Simulation summary

Formula & Space group & Case & Method & Remark & Result \\
\hline
ordered Cd0.2Zn0.8S0.8Se0.2 & I-4m2, No. 119 & - & SevenNet-0 (machine-learned potential) & without LO-TO splitting & maximum zone-center phonon frequency (no LO-TO splitting) 284 1/cm \\
ordered In0.4Ga0.2Al0.4N & R3m, No. 160 & - & PBEsol & - & formation energy from the elements -0.6 eV/atom \\
BaLuO6I & P312 & +2% biaxial strain in the (0001) plane & MACE-MPA-0 (machine-learned potential) & without LO-TO splitting & maximum zone-center phonon frequency (no LO-TO splitting) 653 1/cm \\
Nb3Mo2Rh & P4/mmm, No. 123 & - & rSCAN & - & electronic DOS in a window of about ±0.2 eV centered on the Fermi energy 0.632 states/eV per atom \\
AlCo3Ge2 & P6/mmm, No. 191 & - & LDA & - & mean atomic volume 13 Å³ per atom \\
AgAlSeTe & I2_12_12_1, No. 24 & - & PBEsol & - & conduction-band effective mass 0.11 m0 \\
CuInSiS4 & I-4, No. 82 & - & PBEsol & - & bulk modulus B 45 GPa \\
BaAl2GaSi & I4mm & - & LDA (VWN) & - & electronic DOS in a window of about ±0.2 eV centered on the Fermi energy 0.458 states/eV per atom \\
ordered Mg0.25Cd0.25Zn0.5Se & Amm2, No. 38 & - & PBEsol & - & bulk modulus B 57 GPa \\
NbP & R3m & - & r²SCAN-L & - & mean atomic volume 16 Å³ per atom \\
SrMn2P2 & P-3m1, No. 164 & - & HISS & doubtful: it relaxed to a cell whose proportions differ from the given one's by over 8% & lowest optical-branch frequency at the BZ center (negative for an imaginary mode) 116.1 1/cm \\
Sr2PtSe & R-3m, No. 166 & - & PBEsol & doubtful: two programs disagree under PBEsol & formation energy from the elements -1.2 eV/atom \\
SiAs & I4mm & on the lattice of GeAs & HSE06 & without LO-TO splitting & maximum zone-center phonon frequency (no LO-TO splitting) 335 1/cm \\
ordered Sn0.5Ge0.5 & C2/m, No. 12 & - & PET-OMat-S (machine-learned potential) & - & lowest optical-branch frequency at the BZ center (negative for an imaginary mode) 39.61 1/cm \\
ordered HgSn0.5Si0.5As2 & I-4, No. 82 & - & SG4 & without LO-TO splitting & maximum zone-center phonon frequency (no LO-TO splitting) 363 1/cm \\
Hf2TiCoV4Ge4 & Amm2 & at 15 GPa & PBEsol+DMFT & - & long-time d-shell moment in the paramagnet (maximum over sites) 0.347 μ_B; maximum short-time (τ = 0) d-shell moment 1.820 μ_B; ratio of the quasiparticle effective mass to the band mass 1.308 \\
Sc2Ge & P-3m1, No. 164 & - & rVV10 & without LO-TO splitting & maximum zone-center phonon frequency (no LO-TO splitting) 219 1/cm \\
Hf3ZrTi2Au3Cu3 & Cmm2, No. 35 & +2.4% uniaxial strain parallel to [001] & PBEsol & - & electronic DOS in a window of about ±0.4 eV centered on the Fermi energy 0.543 states/eV per atom; strain-induced change in total energy 3.306 meV atom⁻¹; uniaxial stress (tension positive) 2.545 GPa \\
γ′-Ni3Al & Pm-3m & +1.6% biaxial strain in the (001) plane & MS0 & - & mean atomic volume 11 Å³ per atom \\
HfVInC & P-3m1, No. 164 & using the TiVInC cell parameters & PBEsol & - & electronic DOS in a window of about ±0.2 eV centered on the Fermi energy 0.545 states/eV per atom \\
CrAg5 & Cmmm, No. 65 & - & PBEsol & doubtful: it relaxed to a cell whose proportions differ from the given one's by over 8% & mean atomic volume 16 Å³ per atom \\
ordered Hf0.25Ti0.75NBr & Pm, No. 6 & - & MACE-MPA-0+D3(BJ) (machine-learned potential) & - & mean atomic volume 17 Å³ per atom \\
Lu2H2ClI3 & P3m1, No. 156 & - & r²SCAN+D3(BJ) & without LO-TO splitting & maximum zone-center phonon frequency (no LO-TO splitting) 1024 1/cm \\
Mg2ZnTe3 & Cmc21 & - & PBEsol & - & average bond length from Mg to its 4 closest atoms 2.789 Å \\